First-principles data

We ran GFN1-xTB (tight binding) on gamma-CuI (-0.75% equibiaxial strain in (111)) and found that its electron effective mass is 0.16 electron masses. As measured, unstrained CuI (F-43m) has an electron mass of 0.33 m_e.